Calculated properties

| formula | space group | system | theory | remark | result |
|---|---|---|---|---|---|
| tetragonal Mn₃Fe₄ | I4mm | - | SevenNet-l3i5 (machine-learned potential) | without LO-TO splitting | top optical phonon 365 cm-1 |
| orthorhombic CuHg₂AlTe₄ | Pmn2₁ | - | DFT-HSE06 | - | calculated widest gap near the Fermi level 0.954 eV; calculated gap between filled and empty levels 0.954 eV |
| monoclinic AgCu₇ | P2/m | Cd incorporated on the Cu sublattice (Cd_Cu) (site 5 of 5), 1 in every 28 substituted | BEEF-vdW | - | density of states within about 0.4 eV of the Fermi level 0.287 states/eV per atom |
| triclinic SnGeTeS₃ | P1 | - | DFT-HSE06 | - | energy of formation -0.3 eV/atom |
| tetragonal LaAgGa₂Al | I4̄m2 | (100) slab, t_film = 6.4 Å | DFT-PBEsol | - | surface energy 1.3 J/m2 |
| tetragonal Zr₂AgIn | P4/mmm | Cu incorporated on the Ag sublattice (Cu_Ag), 1 in every 8 substituted | r²SCAN+SOC | doubtful: it includes the strain energy of another functional's geometry | substitution energy 0.1 eV |
| monoclinic In₄Ga₃AlP₈ | Pm | neutral antisite In on the Ga sublattice (In_Ga) (site 2 of 3), 32-atom simulation cell, with respect to the elemental phases | MACE-MPA-0+D3(BJ) (machine-learned potential) | - | defect formation energy 0.5 eV |
| tetragonal InSn₂Se₄ | I4̄2d | (110) slab, t_film = 10.4 Å | PET-MAD-S 1.6 (machine-learned potential) | - | surface energy 0.3 J/m2 |
| orthorhombic La₂Au | Pnma | - | HSE03 | - | calculated band gap 0.0 eV |
| monoclinic Hf₂SeTe₃ | Pm | nanosheet, 3 layers thick | HSE06+D3(BJ) | doubtful | calculated band gap 0.2 eV |
| tetragonal Sc₂Pd₁₂BiSb | I4/mmm | - | DFT-r2SCAN | - | density 10.86 g/cm³; mean distance to the nearest neighbour 2.786 Å; lattice constant a 8.018 Å; lattice constant c 8.079 Å; mean distance from Sb to its 12 nearest neighbours 2.843 Å; mean distance from Bi to its 12 nearest neighbours 2.884 Å |
| tetragonal Si₁₁C | P4̄m2 | neutral Si vacancy (V_Si) (site 5 of 6), Si-rich limit, 48-atom supercell | AM05 | doubtful: it includes the strain energy of another functional's geometry | defect formation energy 3.1 eV |
| HfNi4 | I4/m | - | DFT-r2SCAN | - | lattice constant a 5.797 Å; lattice constant c 3.655 Å; density 11.17 g/cm³; mean distance to the nearest neighbour 2.450 Å; mean distance from Hf to its 12 nearest neighbours 2.623 Å |
| orthorhombic SrFe₂In₃ | Cmcm | - | DFT-PBEsol | not the ground state | density of states within about 0.4 eV of the Fermi level 0.884 states/eV per atom; spin polarisation near the Fermi level -45.87 %; largest spin moment on one atom 2.195 μB |
| rhombohedral K₂NaSbCl₆ | R3 | neutral antisite Sb on the Cl sublattice (Sb_Cl) (site 1 of 2), 30-atom supercell | RS-DDH | - | calculated widest gap near the Fermi level 3.348 eV; calculated gap between filled and empty levels 3.348 eV |
| tetragonal Ti₄Nb₄Ir | I4/mmm | (100) slab, t_film = 9.6 Å | DFT-HSE06 | - | work function 3.4 eV |